When a 3-layer stack of α-In2Se3-type Ga2Se3 (fourfold side down) in AbBcA BcCaB CaAbC stacking (sites lettered from the bottom, anions in capitals) is calculated with r2SCAN+rVV10 (remark: not checked against measurements; rough, as the gap is nearly or fully closed), the wavefunction weight on layer 2 from the bottom at the conduction band edge E<sub>c</sub> is 5 % and the wavefunction weight on layer 3 from the bottom at the conduction band edge E<sub>c</sub> is 0.00 %.